Simulation summary

| compound | system | method | remark | result |
|---|---|---|---|---|
| OH-terminated α-cristobalite SiO2(101) with 4.9 single Si-OH groups per nm² | band of the Si-O stretch of OH bonded to Si (mixed with the motion of the slab's own bonds; 3 modes per cell) at the reacting site after the step Hf-O-H* + ZnEt2 → Hf-O-ZnEt* + C2H6 (earlier: HfCl4 binds at O-H and loses Cl as HCl, then H2O replaces the grafted group's Cl with OH, releasing HCl (three times)), 1.6 nm² supercell | r2SCAN+rVV10 | not checked against measurements; the product may have lower forms | infrared intensity (per cell, field normal to the surface) 140 km/mol |
| Ru(0001) (clean) | band of the symmetric Ru-O stretch of O bonded to three Ru (the higher in wavenumber of 2 such; one mode per cell) at the reacting site after the step RuO4 → RuO3* + O*, 1.0 nm² supercell | r2SCAN+rVV10 | not checked against measurements; the product may have lower forms | infrared intensity (per cell, field normal to the surface) 1.8 km/mol |
| β-Si3N4(0001) with 6.0 NH2 and 6.0 NH per nm² | band of the antisymmetric Si-N stretch of NH bonded to two Si (one mode per cell) at the reacting site before the step N-H* + Hf(NEtMe)4 → N-Hf(NEtMe)3* + HNEtMe, 1.5 nm² cell | r2SCAN+rVV10 | not checked against measurements; less sure, as it couples to atoms that were held | infrared intensity (per cell, field normal to the surface) 3.3 km/mol |
| hydroxylated α-Al2O3(1-102) surface with 4.1 terminal and 4.1 bridging OH groups per nm² | band of the bend of OH bonded to three Al (the 2nd highest in wavenumber of 4 such; one mode per cell) at the reacting site after the step O-H* + SiMe3(NMe2) → O-SiMe3* + HNMe2, 1.2 nm² supercell | GGA-PBEsol | not checked against measurements; the product may have lower forms; rough, from few k-points | infrared intensity (per cell, summed over both in-plane directions) 230 km/mol |
| otherwise H-passivated Si(001)-(2×1) surface | band of the symmetric Si-H stretch of SiH3 bonded to Si (one mode per cell) at the reacting site after the step SiH3Cl(g) → SiH3* + Cl* (at the two atoms of one dimer (bare Si and bare Si)), 2.4 nm² supercell | GGA-PBEsol | not checked against measurements; the product may have lower forms | infrared intensity (per cell, field normal to the surface) 12 km/mol |